cubic perovskite caesium cadmium fluoride [Pm-3m, #221] was studied in LDA, where its ΔH$_f$ equals -2.65 eV/atom.
Pb$_2$Zn$_2$S$_3$Se [P3m1, trigonal] was studied in AM05+U, where its m$_h$* (harmonic average over directions) equals 0.737 mₑ.
Within PW91, NaSn$_3$ [Pm$\bar{3}$m, cubic] (+1.2% uniaxial deformation along [001]) is found to have a density of electronic states g(E) within roughly 0.2 eV on either side of the Fermi level of 0.435 states/eV per atom.
WReSe$_4$ [Cm, monoclinic] was studied in PBE+D3(BJ), where its volume equals 19.7 A^3/atom.
Within vdW-DF, WMoS$_4$ [P$\bar{6}$m2, hexagonal] ((0001) in-plane biaxial strain of +2.4%, no out-of-plane cell relaxation) is found to have a m$_h$* (harmonic average over directions) of 0.788 mₑ, a strain-induced change in total energy of 17.34 meV per atom and an average in-plane stress (tensile positive) of 5.576 GPa.
Within PET-OMAD-S (machine-learned potential), CSi$_2$N$_4$ [P2$_1$/m, monoclinic] is found to have a compression modulus of 261 GPa.
Within LDA, monoclinic InSe is found to have a m$_h$* (harmonic average over directions) of 0.212 mₑ. As measured, InSe (hexagonal) has a hole mass of 0.5 m_e (in the basal plane).
Within PBE, TlInAs2 [P4/mmm] is found to have a volume of 26.4 A^3/atom.
A 2D slab of VWSe$_4$ (using the MoWSe$_4$ cell parameters) was studied in PBEsol (remark: doubtful), where its degree of spin polarisation around E$_F$ equals -13.61 %.
CuO [P4$_2$/mmc, tetragonal] (-2.25% (001) biaxial strain) was studied in PBE, where its lattice constant a equals 2.891 Å, its unit-cell parameter c equals 5.270 Å, its ρ$_{calc}$ equals 6.000 g/cm³, its ⟨d$_{NN}$⟩ equals 1.956 Å, its shortest Cu nearest-neighbour distance equals 1.956 Å and its maximum first-shell Cu–neighbour separation r$_{max}$ equals 1.956 Å. When unstrained CuO (tenorite, C2/c) is measured, the density is 6.509 g/cm³ (299 K, X-ray density).
TiTa$_2$Ge$_2$Si$_4$ [C2, monoclinic] was studied in r2SCAN (remark: doubtful: it includes the strain energy of another functional's geometry), where its ΔH$_f$ equals -0.39 eV/atom.
Within PBE+D3(BJ), NbW2MoS8 [Pmm2] (+2% biaxial strain in the (010) plane, other dimensions held) is found to have a density of electronic states g(E) within roughly 0.4 eV on either side of the Fermi level of 0.224 states/eV per atom, a strain-induced change in total energy of 11.54 meV per atom and an average in-plane stress (tensile positive) of 5.221 GPa.
Al$_3$PSb$_2$ [P3m1, trigonal] was studied in PBEsol, where its ρ$_{calc}$ equals 3.774 g/cm³, its ⟨d$_{NN}$⟩ equals 2.513 Å, its lattice constant a equals 4.187 Å, its unit-cell parameter c equals 10.30 Å and its average distance from the Al site to its 4 nearest neighbors equals 2.571 Å.
Within WC, Ba2TiNbS6 [P-3m1] (remark: doubtful: it includes the strain energy of another functional's geometry) is found to have a ΔH$_f$ of -1.67 eV/atom.
Within r2SCAN, TaAl5 [P6322] is found to have a volume of 15.9 A^3/atom.
Within PBE, Cs$_4$Ni$_6$AuPb$_2$ [R$\bar{3}$m, rhombohedral] is found to have a highest spin moment of any atom of 0.620 μ_B.
Within MACE-MPA-0 (machine-learned potential), EuCaMn$_4$P$_4$ [P2/m, monoclinic] (+0.8% (001) biaxial strain) is found to have a volume of 17.2 A^3/atom.
AgCu$_2$Al [R3m, rhombohedral] (pressurized to 1.5 GPa) was studied in r2SCAN, where its relative change in volume ΔV/V$_0$ equals -1.082 %.
1T'-TaTe2 [C2/m] (-4.5% uniaxial strain along [100]) was studied in PBE+D3(BJ), where its density of electronic states g(E) within roughly 0.2 eV on either side of the Fermi level equals 0.348 states/eV per atom, its strain-induced change in total energy equals 11.80 meV per atom and its σ (uniaxial, tension positive) equals -3.574 GPa.
Within PBE+U, Cr2SeO6 [P42/mnm] is found to have a net spin moment of 0.00 Bohr magnetons per atom.
Within r2SCAN, Mg$_2$PdIn [F$\bar{4}$3m, cubic] is found to have a lattice constant a of 6.630 Å, a ρ$_{calc}$ of 6.149 g/cm³ and a ⟨d$_{NN}$⟩ of 2.871 Å.
Within PBEsol, RbAgCuBr$_4$ [P4$_2$/mmc, tetragonal] ((100) in-plane biaxial strain of +2%, no out-of-plane cell relaxation) is found to have a ⟨d$_{NN}$⟩ of 2.622 Å, a shortest Br nearest-neighbour distance of 2.439 Å and a maximum first-shell Br–neighbour separation r$_{max}$ of 2.651 Å.
CeRu2Si2 (cerium ruthenium silicide) [I4/mmm] was studied in PET-OMat-S (machine-learned potential), where its softest optical mode frequency at q = 0 (negative if unstable) equals 106.5 1/cm.
HfTi2C3 [C2/m] was studied in LDA, where its calculated VBM–CBM gap equals 0.00 eV.